Computed values

At the r2SCAN meta-GGA level, CaRh₆Ge₃Sb in P6̄m2 shows a states at the Fermi level per eV per atom of its element (Ca 3d) of 0.15, a states at the Fermi level per eV per atom of its element (Rh 4d) of 0.39, a states at the Fermi level per eV per atom of its element (Ge 4s) of 0.037, a states at the Fermi level per eV per atom of its element (Ge 4p) of 0.16, a states at the Fermi level per eV per atom of its element (Sb 5s) of 0.079 and a states at the Fermi level per eV per atom of its element (Sb 5p) of 0.13.